Simulation summary

Calculations on Na/Nb co-doped SrTiO3 perovskite (2 Na replacing Sr and 2 Nb replacing Ti per 8 f.u.) (one special quasirandom structure, stress-free) with LDA (remark: not checked against measurements) yield a ΔE_f w.r.t. 0.75 SrTiO3 + 0.25 NaNbO3 (both perovskite) of 49.0 meV per formula unit.